Computed values

We ran r2SCAN+SOC on the (10-10) surface plane of La6In2Al intermetallic (space group P-62m) (14.6 Å film) and found that its surface energy is 0.9 J/m2.

When the (110) surface of Mg2STe (space group I-42d) (6.4 Å film) is calculated with PET-OMAD-S (machine-learned potential), the surface energy is 0.5 J/m2.

When B19 TiAu(100) surface (18.4 Å film) is calculated with r²SCAN, the mean distance to the nearest neighbour is 2.798 Å, the distance between the film's outermost nuclei is 16.14 Å and the shortest distance between two atoms is 2.757 Å.

We ran r2SCAN+D4 on the (10-11) surface plane of Ag3Cu2 intermetallic (space group R-3m) (12.0 Å film) and found that its density of states within about 0.2 eV of the Fermi level is 0.285 states/eV per atom.

We ran LDA on a (100) slab of ScHfCu intermetallic (about 8 Å thick, with Au for the outermost Cu) and found that its density of states within about 0.2 eV of the Fermi level is 1.290 states/eV per atom and its largest spin moment on one atom is 0.000 μB.

We ran r2SCAN+D3(BJ) on a neutral Ta self-interstitial in hafnium zirconium tantalum sulfide (HfZrTaS6) (space group P312) (27-atom cell) and found that its density of states within about 0.4 eV of the Fermi level is 0.335 states/eV per atom.

When As substituting for S (site 2 of 4) in In3Ga5Se4S4 (space group P1) (1 in 8) is calculated with r2SCAN+D3(BJ), the substitution energy is 1.9 eV.

We ran PBEsol on a Nb atom occupying a U lattice site (10-fold site) in uranium aluminum silicide (U3Al2Si3) (space group I4cm) (1 in 12) and found that its lattice constant a is 7.302 Å, its lattice constant c is 10.82 Å, its mean distance from the doped site to its 10 nearest neighbours is 2.801 Å and its change in volume per atom is -2.019 %.

When a neutral Te interstitial in W2TiMoTe8 (space group Pmm2) (24-atom cell) is calculated with HSE06, the density of states within about 0.4 eV of the Fermi level is 0.166 states/eV per atom.

We ran LDA on Ag10FeCu5 intermetallic (space group Cm) (close pair) and found that its density of states within about 0.4 eV of the Fermi level is 0.382 states/eV per atom, its spin polarisation near the Fermi level is -25.91 %, its net spin moment of the cell is 5.372 μB and its largest spin moment on one atom is 2.742 μB.

When ZrSnS3Se (space group C2/m) is calculated with r²SCAN, the lattice constant a is 12.90 Å, the lattice constant b is 7.504 Å and the lattice constant c is 7.385 Å.

We ran LDA on an isolated sheet of zirconium titanium tin sulfide (ZrTiSnS6) (space group R3) (1 layer) (remark: doubtful) and found that its ionization potential is 6.7 eV.

We ran PBEsol on the (010) surface of RbNa2AuO2 (space group Pnnm) (10.1 Å film) and found that its calculated smallest direct gap is 1.521 eV.

We ran PBEsol on the (100) surface of Cu2SiSe3 (space group Cmc21) (11.5 Å film) and found that its calculated band gap is 1.0 eV.

We ran HSE06 on the (10-10) surface plane of calcium rhodium indium germanide (Ca3RhIn3Ge2) (space group P-62m) (12.7 Å film) (remark: doubtful: it includes the strain energy of another functional's geometry) and found that its surface energy is 0.9 J/m2.

When the (010) surface plane of silver manganese chromium sulfide (Ag2MnCr2S6) (space group C2/m) (15.4 Å film) is calculated with LDA, the ionization potential is 5.1 eV.